{"formula": "C₂CrMnPTa", "sg": "No. 186", "xc": "r²SCAN", "net magnetization [Bohr magnetons per atom]": 0.78}